Calculated properties

A surface Al atom (bonded to 3 F, and to Cl of the adsorbate; 0.4 Å above the adsorbate-free surface's top heavy atom) beside reacted HfCl4 (split into Cl3Hf (on F) and Cl (on Al)) on fluorinated α-Al₂O₃(11̄02), F(terminal) 8.2 nm⁻² and F(bridging) 8.2 nm⁻² (adsorbed at an areal density of 0.82/nm²) was studied in r2SCAN on r2SCAN+rVV10 geometries (remark: the surface is metastable, as it has a lower form; other products may be lower), where its Bader charge of Al (ground state) equals 2.48 e and its Bader charge of Al (with the core hole, counting its charge) equals 2.89 e.

Within r2SCAN+rVV10, the reaction N-H* + SiHMe3 → N-SiMe3* + H2 (first ligand exchange) on β-Si₃N₄(0001) slab with 6.0 NH₂ and 6.0 NH surface sites per nm² (lateral cell size 1.50 nm²) is found to have a highest occupied level of the slab (before the step, relative to vacuum) of -4.24 eV, a lowest unoccupied level of the slab (before the step, relative to vacuum) of -0.54 eV and a change in the cell's outward dipole (at the transition state, from the surface before the step) of -0.51 e Å.

Within r2SCAN-D4/SMD//B3LYP-D4 with 12 explicit outer waters, the aqueous half-reaction [TiOCl₂(H₂O)₃] + e⁻ ⇌ [TiCl₂(OH)₂(H₂O)₂]⁻ (remark: the method's mean absolute error on like measurements is 0.30 V) is found to have a standard reduction potential vs SHE of -0.80 V.

Within TASK, boron on the silicon site near the SiO₂/Si₃N₄ interface (site with 1 N and 3 O neighbors in amorphous SiO₂, 0.8 Å away from interface 2) (remark: one site in one model; shallow levels aren't counted) is found to have a stable charge across the gap of amorphous Si3N4 of -1 e.

An O atom (bonded to 1 Ti at 2.01 Å and 2 Hf at 2.02 to 2.16 Å; 2.8 Å from the defect's centre; 2.2 Å into the amorphous HfO2 from the electrode's outer plane) at C on O's site (0.4 Å outside the electrode's outer plane) in a stack of amorphous HfO2 between Ti3AlC(001) electrodes was studied in PBEsol ΔSCF on r2SCAN geometries (remark: atoms' shifts narrowly missed their lab check; one small model of the interface; includes a wider rearrangement of the stack; atoms move off their sites; the stack's own moments are left out; the oxide's binding energies are probably too high), where its core-level O 1s binding energy (from the Fermi level, calibrated to one measured line) equals 530.89 eV.

gaseous IrH(chd) (name: (1,3-cyclohexadiene)hydridoiridium) was studied in CCSD(T)//ωB97X-D3(BJ) (remark: not checked against measurements), where its vertical ionization energy equals 7.82 eV, its adiabatic ionization energy equals 7.67 eV, its vertical electron affinity equals 0.33 eV, its adiabatic electron affinity equals 0.60 eV and its anion vertical detachment energy equals 0.64 eV.

a shorted capacitor of wurtzite Al0.67Sc0.33N (0001) between Pt(111) electrodes (8 cation planes thick, ordered alloy with zigzag chains of the rarer cation, fcc Pt strained to fit the film, abrupt single-domain model, with 1 N removed and 1 O added for each outermost cation at its top interface, polarized away from the top interface) was studied in HSE06 band edges on the r2SCAN+rVV10 line-up (remark: this method missed its lab check), where its electron barrier (interface that the polarization points away from) equals 2.14 eV, its electron barrier (interface that the polarization points toward) equals 2.54 eV, its hole barrier (interface that the polarization points away from) equals 2.16 eV and its hole barrier (interface that the polarization points toward) equals 1.76 eV.

gaseous CoF(CO)3 (name: tricarbonylfluorocobalt) was studied in G0W0@ωB97X-D3(BJ)//ωB97X-D3(BJ) (remark: not checked against measurements; a ground state's spin is unsure), where its binding energy of occupied level 13 (counted from the highest, with levels of like energy grouped) equals 20.0 eV, its binding energy of occupied level 14 (counted from the highest, with levels of like energy grouped) equals 20.3 eV, its binding energy of occupied level 15 (counted from the highest, with levels of like energy grouped) equals 33.0 eV and its binding energy of occupied level 16 (counted from the highest, with levels of like energy grouped) equals 36.2 eV.

Within r2SCAN+rVV10//rev-vdW-DF2, Mo(NH₂)(PF₃)* → Mo(PF₃)* + NH₂* on the Mo/N-terminated β-Mo₂N(001) surface (remark: this method puts whole depositions too far uphill) is found to have a reaction energy (each species adsorbed separately) of 0.63 eV.

Ta at the Zr position paired with an interstitial H atom in monoclinic zirconia [P2₁/c] (charge -1, C1 symmetry, local vibrational mode: the 3rd highest of 3) was studied in DFT-r2SCAN, where its share of the mode's kinetic energy (on the defect's H) equals 0.87 and its share of the mode's kinetic energy (on a nearby O) equals 0.09.

Within PBEsol on HSE06 geometries, Zr on Al's site next to interstitial N in wurtzite AlN [P63mc] (charge +1, spin 1/2, about C1 symmetry, nucleus: Al with 4 N at 1.79 to 1.86 Å, 1.79 Å from the atom with the most spin) is found to have a quadrupole coupling eQVzz/h of ²⁷Al of 5.18 MHz and a net spin on the atom (in its Voronoi cell) of 0.007 electrons.

An O atom (bonded to 3 Ga at 1.85 to 2.01 Å) in amorphous GaZnO_x (Ga/Zn = 5/1) (no defects, quench #8) was studied in HSE06 on r2SCAN geometries (remark: such values missed their lab check; a learned potential made the glass), where its quadrupole coupling C_Q of ¹⁷O equals 5.89 MHz.

Within r2SCAN + one-dimensional multiphonon theory with HSE06 coupling, Bi at the Ga position in beta-gallium oxide [C2/m] (6-fold O-coordinated Ga site, mean distance 2.00 Å, total magnetic moment 1 μB for q = +1 and 0 μB for q = 0) (remark: other routes probably dominate; such values missed their lab check badly, and real capture can be far faster) is found to have a direct multiphonon capture cross-section at 300 K (electron capture at charge +1) of 7.2e-15 cm².

the surface reaction Ir(hfac)(CO)₂* -> Ir(CF₃C(O)CC(CF₃)O)(CO)₂* + H* over the (211) facet of Ir precovered with 5.5 CH₃ per nm² (1.82 nm² cell, hfac: hexafluoroacetylacetonate) was studied in RPBE//rev-vdW-DF2, where its energy of the transition state relative to the gas-phase reactant equals 1.43 eV and its energy of the transition state less that on the clean surface, both relative to the gas equals 1.38 eV.

Within r2SCAN+rVV10, the band of the antisymmetric C-H stretch of CH3 bonded to three Ru (2 modes per cell) at the reacting site before the step Me* → CH2* + H* (earlier: Me is adsorbed alone) on Ru(0001) with no preadsorbed species (A_cell = 1.0 nm²) (remark: not checked against measurements) is found to have an infrared intensity (per cell, field normal to the surface) of 0.0 km/mol.

Within RPBE//r2SCAN+rVV10, the removal of one surface atom as PF3(g) on F/InP(110) with 2.7 F atoms nm⁻² adsorbed on the originally clean surface (A = 1.47 nm² per surface cell) (remark: not checked against measurements; a rebuilt layer, which a real surface needn't reach; an upper bound) is found to have a removal energy (at the easiest site found, with any ligands taken from the surface) of 0.72 eV.